Crystal, System, Method, Remark, Result
N dangling bond (backed by three Ga) near the interface of Si3N4 on the polar faces of Al0.25Ga0.75N, "0.9 Å into the Al0.25Ga0.75N from interface 2, the N face, (000-1), of Al0.25Ga0.75N against Si3N4, total charge 0, reaction: N-H → bare N + H on a nearby anion", r²SCAN + harmonic transition-state theory, one path at one site in one model; only H's modes are counted; no tunnelling; not checked against measurements, "kinetic isotope effect on the forward rate, hydrogen over deuterium (at 125 °C) 3.8; kinetic isotope effect on the forward rate, hydrogen over deuterium (at 400 °C) 2.3; kinetic isotope effect on the reverse rate, hydrogen over deuterium (at 125 °C) 3.5; kinetic isotope effect on the reverse rate, hydrogen over deuterium (at 400 °C) 2.2"
a regular Si-O bond near the interface of SiO2 on 4H-SiC(11-20), "0.2 Å into the 4H-SiC from interface 1, total charge 0, reaction: Si-O + H2 → Si-H + H-O", r²SCAN + harmonic transition-state theory, "one path at one site in one model; only H's modes are counted, with one too many at the saddle; no tunnelling; not checked against measurements", "kinetic isotope effect on the forward rate, hydrogen over deuterium (at 125 °C) 0.3; kinetic isotope effect on the forward rate, hydrogen over deuterium (at 400 °C) 0.7; kinetic isotope effect on the reverse rate, hydrogen over deuterium (at 125 °C) 0.9; kinetic isotope effect on the reverse rate, hydrogen over deuterium (at 400 °C) 1.0"
an O vacancy near the interface of amorphous La2O3 on amorphous HfO2, "5.7 Å into the amorphous La2O3 from interface 1, total charge +1, reaction: H in the O vacancy → the vacancy + H on a nearby anion", r²SCAN + harmonic transition-state theory, one path at one site in one model; may include a change elsewhere in the stack; a lower spin state wasn't relaxed; only H's modes are counted; no tunnelling; not checked against measurements, "kinetic isotope effect on the forward rate, hydrogen over deuterium (at 125 °C) 1.6; kinetic isotope effect on the forward rate, hydrogen over deuterium (at 400 °C) 1.5; kinetic isotope effect on the reverse rate, hydrogen over deuterium (at 125 °C) 4.0; kinetic isotope effect on the reverse rate, hydrogen over deuterium (at 400 °C) 2.3"
regular Si–N bond near the nitrided SiO2/Si(001) interface, "0.0 Å into the amorphous SiO2 from interface 2, total charge 0, reaction: Si-N + H2 → Si-H + H-N", r²SCAN + harmonic transition-state theory, one path at one site in one model; only H's modes are counted; no tunnelling; not checked against measurements, "kinetic isotope effect on the forward rate, hydrogen over deuterium (at 125 °C) 2.0; kinetic isotope effect on the forward rate, hydrogen over deuterium (at 400 °C) 2.0; kinetic isotope effect on the reverse rate, hydrogen over deuterium (at 125 °C) 3.8; kinetic isotope effect on the reverse rate, hydrogen over deuterium (at 400 °C) 2.5"
"germanium dangling bond with two Ge neighbors and one O neighbor, near the interface between Ge(001) and Al2O3", "0.3 Å into the Ge from interface 2, the lower (001) face of Ge against Al2O3, total charge 0, reaction: Ge-H → bare Ge + H on a nearby anion", r²SCAN + harmonic transition-state theory, one path at one site in one model; only H's modes are counted; no tunnelling; not checked against measurements, "kinetic isotope effect on the forward rate, hydrogen over deuterium (at 125 °C) 2.2; kinetic isotope effect on the forward rate, hydrogen over deuterium (at 400 °C) 1.7"
SiO2 on Si0.75Ge0.25(110) with the in-plane lattice parameter of the Si0.75Ge0.25 fixed to that of Si, "Si dangling bond (backed by three Si, a centre of the Pb family) near the interface, 0.9 Å into the Si0.75Ge0.25 from interface 1, total charge 0, reaction: Si-H + H′2 → Si-H′ + HH′", r²SCAN + harmonic transition-state theory, one path at one site in one model; only H's modes are counted; no tunnelling; the same calculation in HSE06 missed its lab check, "kinetic isotope effect on the forward rate, hydrogen over deuterium (at 125 °C) 2.3; kinetic isotope effect on the forward rate, hydrogen over deuterium (at 400 °C) 2.1; kinetic isotope effect on the reverse rate, hydrogen over deuterium (at 125 °C) 2.4; kinetic isotope effect on the reverse rate, hydrogen over deuterium (at 400 °C) 2.2"
an O vacancy near the interface of amorphous SiO2 on β-Ga2O3(-201), "1.7 Å into the β-Ga2O3 from interface 1, total charge 0, reaction: the O vacancy + H2 → 2 H on its cations", r²SCAN + harmonic transition-state theory, "one path at one site in one model; the start was held apart, and is no minimum; only H's modes are counted, with one too many at the saddle; no tunnelling; not checked against measurements", "kinetic isotope effect on the forward rate, hydrogen over deuterium (at 125 °C) 1.5; kinetic isotope effect on the forward rate, hydrogen over deuterium (at 400 °C) 1.4"
AsGaIn≡As• centre near the interface of Al2O3 on As-terminated In0.5Ga0.5As(001), "1.4 Å into the In0.5Ga0.5As from interface 2, the lower As-terminated (001) face of In0.5Ga0.5As against Al2O3, total charge 0, reaction: among the atoms of As-H + HF, a step that breaks As-H, As-H and Al-F and forms As-F and H-H", r²SCAN + harmonic transition-state theory, "one path at one site in one model; a more direct path may be much lower; more than one step, with one saddle converged; only H's modes are counted, with one too many at the saddle; no tunnelling; not checked against measurements", "kinetic isotope effect on the forward rate, hydrogen over deuterium (at 125 °C) 1.0; kinetic isotope effect on the forward rate, hydrogen over deuterium (at 400 °C) 0.9"